First-principles data

GGA-PBE run on NaInO2 (space group R-3m), (10-10) surface, 3.8 Å film finished: work function = 5.1 eV
r²SCAN run on VBr₃, two-dimensional structure finished: net magnetic moment μ = 0.5 μ_B/atom
r²SCAN run on MnBi2Te4, sheet finished: EA = 3.9 eV
rev-vdW-DF2 run on monoclinic Mo₂S₃Se (space group Pm, monoclinic), two-dimensional structure, thickness of 2 layers (remark: doubtful) finished: IP = 5.2 eV
PET-MAD-S 1.6 (machine-learned potential) run on monoclinic GaB₂As₃ (space group Cm, monoclinic), neutral As-on-Ga antisite, 30-atom supercell, referenced to the pure elements finished: E_form = 2.1 eV
GGA-PBEsol run on rhombohedral GeBiSbTe₄ (space group R3m, rhombohedral), two-dimensional structure, 1L finished: IP = 5.1 eV
r²SCAN+rVV10 run on WMoN2 (space group P3m1), (11-20) surface, 7.3 Å film finished: work function = 4.2 eV
PBE0@PBE run on t-ZrO₂(100), thickness t = 5.4 Å finished: calculated band gap = 5.1 eV [experimental value: bulk ZrO2 (tetragonal, P42/nmc): band gap 5.8 eV]